Simulation summary

At the AM05 level, tetragonal NiSc₂In (P4/mmm, no. 123) shows a calculated energy band gap of 0.00 eV. According to hybrid DFT (HSE06), tetragonal SnCd₄S₅ (I4/mmm, no. 139) has a calculated energy band gap of 0.00 eV. At the CAM-B3LYP level, monoclinic TeAsI (P2₁/m, no. 11) ((100)-plane biaxial strain: +2.4%) shows a calculated energy band gap of 3.44 eV. According to DFT-PBEsol, tetragonal CuLuSb₂ (P4/nmm, no. 129) has a calculated energy band gap of 0.00 eV. At the DFT (r2SCAN) level, tetragonal SnAuCu (I4/mmm, no. 139) (uniaxial strain ε = +3.6% along [100]) shows a calculated energy band gap of 0.00 eV. According to rVV10+SOC, rhombohedral Co₄Ti₃Mg (R3̄m, no. 166) has a calculated energy band gap of 0.00 eV. At the HSE12s level, orthorhombic ordered Mg₀.₂Hg₀.₄Zn₀.₄S (C222₁, no. 20) shows a calculated energy band gap of 1.84 eV. According to DD-RSH-CAM, monoclinic C₈H₈N₄O₂ (P2₁/c, no. 14) (external pressure of 0.5 GPa) has a calculated energy band gap of 7.39 eV. At the mTASK level, hexagonal NiCaSi₂ (P6₃/mmc, no. 194) ([0001] axis strained by +2%, remaining dimensions unchanged) shows a calculated energy band gap of 0.00 eV. According to vdW-DF-cx, trigonal NbZrHf₂S₈ (P3m1, no. 156) has a calculated energy band gap of 0.00 eV. At the hybrid DFT (HSE06) level, monoclinic Cu₂SiSe₃ (Cc, no. 9) (+2.25% biaxial (010) strain at constant perpendicular cell length) shows a calculated energy band gap of 1.25 eV. At the PBEsol+D3 level, orthorhombic Mg₂KF₅ (Immm, no. 71) (cell parameters taken from KCd₂F₅) shows a calculated energy band gap of 5.09 eV.